Calculated properties

Calculations on the gas-phase dissociative ionization e⁻ + Si(O)MeCl → Si(O)Me + Cl⁺ + 2 e⁻ with CCSD(T)//ωB97X-D3(BJ) (remark: not checked against measurements) yield a thermochemical threshold energy at 0 K of 17.45 eV.
Calculations on gaseous TiCl(NH2) (name: amidochlorotitanium) with ωB97X-D3(BJ) yield a zero-point energy of 0.682 eV, a lowest harmonic wavenumber of 95 cm-1 and a highest harmonic wavenumber of 3637 cm-1.
Calculations on a gain peak (mostly the symmetric Si-H stretch of SiH3 bonded to Ge) in the infrared difference spectrum (after less before, reacting groups only, field normal to the surface, 20 cm-1 line width) of the step Si2H6(g) → SiH3* + SiH3* (at the two atoms of one dimer (bare Si and bare Ge)) on otherwise H-covered Si(001)-2×1 (2.4 nm² cell) with r²SCAN+rVV10 (remark: the product may have lower forms) yield a harmonic wavenumber of 2202 cm-1.
With r²SCAN+rVV10 on rev-vdW-DF2 geometries, we obtain for an ordered monolayer of the sulfonic acid C10H5F17O3S (R-SO3H → RSO3* + ½ H2, R = 1H,1H,2H,2H-perfluorodecyl) on clean W(110) (remark: this kind of calculation missed its lab check) a packing density with the lowest energy per molecule (out of 2.36, 2.83 and 3.54) of 3.54 molecules/nm².
With HSE06 on r²SCAN+rVV10 geometries, we obtain for a free-standing (111) film of 2 cation layers cut from polar orthorhombic (Pca21) HfO2 (polar axis c, with 1 × (F⁻ added on the positive face and O replaced by F on the negative face) per 45 Å² cell) (remark: this method missed its lab check; the k-mesh can miss a band edge) an ionisation energy (from the bulk band edge, polarization's positive face) of 8.72 eV and an ionisation energy (from the bulk band edge, polarization's negative face) of 8.04 eV.
Calculations on Mo(NH₂)Cl* → Mo(NH₂)* + Cl* on the Mo/N-terminated β-Mo₂N(001) surface with harmonic transition-state theory on r²SCAN+rVV10//rev-vdW-DF2 (remark: the same calculation in rev-vdW-DF2 missed its lab check on barriers) yield a log10 of the backward rate constant in s⁻¹ (300 °C, per site at unit coverages) of 12.3.
With harmonic transition-state theory on rev-vdW-DF2, we obtain for the dissociation of SiCl₃N(C(CH₃)(NCH(CH₃)₂))(CH(CH₃)₂)* into SiCl₂N(C(CH₃)(NCH(CH₃)₂))(CH(CH₃)₂)* and Cl* on the Si-terminated CoSi₂(111) surface (remark: this method missed its lab check on barriers) a log10 of the backward rate constant in s⁻¹ (300 °C, per site at unit coverages) of -9.1 and a log10 of the reaction probability per collision from the gas (300 °C) of -12.6.
Calculations on the acetic acid attack in water that cleaves the Mo–O bond of a MoO₂(OH)-OMoO₂OH cluster used to model MoO₃ (with 3 extra explicit water molecules and 1 M etchant, route where the new group first attaches to the metal) with LC-ωPBE-D3(BJ)/SMD//B3LYP-D4 (remark: this method missed its lab check; includes the metal's uptake of water; the metal may hold too few waters; forms with a further bridge, which can be much lower, were left out) yield a Gibbs energy of the product complex relative to the separated reactants (25 °C) of 50.9 kJ/mol.